{"formula": "the reaction SiIN(CH3)2* → SiN(CH3)2* + I* on Mo/Si-terminated tetragonal MoSi2(110)", "xc": "harmonic transition-state theory on r²SCAN+rVV10//rev-vdW-DF2", "remark": "the same calculation in rev-vdW-DF2 missed its lab check on barriers; an adsorbate has partly split; the saddle has no imaginary mode on a rigid slab", "log10 of the rate constant of the forward reaction in s⁻¹ at 200 °C": 13.0, "log10 of the rate constant of the forward reaction in s⁻¹ at 300 °C": 13.1, "log10 of the rate constant of the forward reaction in s⁻¹ at 400 °C": 13.1}
{"formula": "trimolybdenum silicide (Mo3Si)", "sg": "Pm-3n", "case": "Hf_{Mo}, chemical potentials bounded by the elemental phases or spontaneous vacancy formation, competing compounds not considered", "xc": "PBEsol on r²SCAN geometries", "remark": "not checked against measurements", "Hf impurity formation energy in the Mo-rich limit, referenced to bulk Hf [eV]": -0.10, "Hf impurity formation energy in the Si-rich limit, referenced to bulk Hf [eV]": -0.60}
{"formula": "pristine (110) surface of rutile TiO2", "case": "ordered monolayer of the thiol C6H6S (R-SH → RS* + H*, R = phenyl, H* on a surface anion)", "xc": "optB88-vdW on rev-vdW-DF2 geometries", "remark": "not checked against measurements; sensitive to the slab's thickness; a small difference, which magnifies errors; at one density or more, not every molecule is bonded to the surface; at one density or more, protons moved, so the layer isn't quite the equation's product", "incremental reaction energy per added molecule (3.49 → 5.23 nm⁻², negative if exothermic) [eV]": -0.7}
{"formula": "titanium mononitride (TiN)", "sg": "Fm-3m", "case": "unsupported 1.06-nm-thick nanosheet with (100) faces, made, thickness: 5 atomic layers, top-side adsorbate: ordered H at 5.6 atoms/nm², temperature: 300 K, transport direction: [011]", "xc": "RPBE on rescaled r²SCAN geometries", "remark": "not checked against measurements", "width-normalized ballistic conductance [G₀/nm]": 15.4, "conductance per unit cross-section in the ballistic limit [×10¹⁵ S/m²]": 1.12, "conductance per unit cross section relative to bulk in the ballistic limit": 0.910, "electrical conductivity normalized to the bulk value for the same constant relaxation time": 0.817, "ballistic conductance normalised by that of the bare film for the same transport direction": 0.888}
{"formula": "γ-InSe (R3m) with P on 3.12% of the Se sites (5.3×10²⁰ cm⁻³)", "case": "bulk layered crystal, periodic array of neutral dopants, site beside 3 In (in its layer's lower half, along z), at the undoped r2SCAN+rVV10 lattice, site symmetry 3m, no spin-orbit coupling", "xc": "TASK on r²SCAN+rVV10 geometries", "remark": "the same calculation in HSE06 missed its lab check; another form is close in energy, and other methods may prefer it", "theoretical change in Eg on adding as many holes to the undoped host in jellium [eV]": 0.018, "absorption-edge blueshift for the pristine host with as many holes and a uniform compensating background [eV]": 0.624, "hole optical effective mass (undoped host, same hole concentration, jellium background) [m_e]": 0.581, "unscreened plasmon energy of the undoped host at matched hole density in a homogeneous neutralizing background [eV]": 1.12}
{"formula": "reaction H2* → 2 H* on Cl-precovered (7.8 nm⁻²), Si-terminated NiSi2(111)", "case": "slab cell with a surface area of 1.15 nm²", "xc": "harmonic transition-state theory on rev-vdW-DF2", "remark": "this method missed its lab check on clean surfaces' barriers; a stray imaginary mode, so a lower structure may lie near; DFT didn't follow the whole path", "log10 of the rate constant of the forward reaction in s⁻¹ at 200 °C": -1.0, "log10 of the rate constant of the forward reaction in s⁻¹ at 300 °C": 1.1, "log10 of the rate constant of the forward reaction in s⁻¹ at 400 °C": 2.5, "log10 kb (s⁻¹ per site, unit coverages) at 300 °C": 7.6, "log10 of the reactive uptake coefficient at 300 °C, excluding site blocking by the layer": -10.4}
{"formula": "2H-aluminium nitride", "case": "S_{N}–Si_{Al}, charge +1, Cs symmetry, atom: the defect's Si, with 3 N and 1 S as neighbours", "xc": "r²SCAN", "highest local vibrational mode (LVM) frequency with only this atom allowed to move [cm-1]": 553, "ν̃_E (intermediate-stiffness axis, all other atoms fixed) [cm-1]": 536, "lowest principal Einstein frequency of the atom with the rest of the lattice held fixed [cm-1]": 409}
{"formula": "α-Al2O3(0001) covered by 15.3 bridging OH groups per nm²", "case": "one impact of a neutral 50 eV Ar atom, normal incidence, b(H) = 1.44 Å and b(O) = 0.95 Å, with H 0.8 Å above the top and O at it, Ts = 0 K, taken at maximum projectile force", "xc": "r²SCAN molecular dynamics", "remark": "one trajectory, not a mean", "F_net on the projectile [eV/Å]": 28.3, "distance r from the incident particle to the nearest O atom [Å]": 1.57, "signed depth of the projectile from the uppermost host atom (positive downward) [Å]": -0.89}
{"formula": "BN", "sg": "P63/mmc", "case": "layered hexagonal structure, in shear on (10-10) along [-12-10], other stresses relaxed", "xc": "r²SCAN+rVV10", "remark": "not checked against measurements; approximate; only a few wavevectors were tested", "Cauchy stress at the first lattice instability (elastic type) [GPa]": 5.89, "engineering shear strain at the onset of instability [%]": 1.62}
{"formula": "Mg(C2HO4)(H2O)4⁺ (aq)", "case": "octahedral, singlet, ligand bound by 2 carboxyl O, protonated at carboxyl O; ligand, in any protonation state: oxalate", "xc": "B3LYP-D4/C-PCM with no outer waters", "harmonic wavenumber of the highest-frequency mode [cm-1]": 3842}
{"formula": "reactant complex of the gas-phase protolysis Co(tmeda)Cl2 + (CH3)2NNH2 → Co(CH3N(CH3)NH)(tmeda)Cl + HCl", "case": "quartet; tmeda: tetramethylethylenediamine", "xc": "ωB97X-D3(BJ)", "ΔS with respect to the free reactants at 298 K and 1 bar [J/(mol K)]": -196.6, "net Hirshfeld charge on the first reactant moiety [e]": -0.11, "spin density summed over the first reactant's atoms": 2.94}
{"formula": "amorphous oxide of In and Zn in the atomic ratio 1:2", "case": "Zn atom (bonded to 5 O; 2.45 Å from the defect) at interstitial H (charge +1; as a hydroxyl; nearest metals Zn at 2.5 Å, Zn at 2.6 Å, Zn at 2.6 Å, Zn at 2.7 Å and Zn at 2.9 Å)", "xc": "HSE06 on r²SCAN geometries", "remark": "such values missed their lab check; a learned potential made the glass", "⁶⁷Zn quadrupole coupling C_Q (eQV_zz/h) [MHz]": -23.8}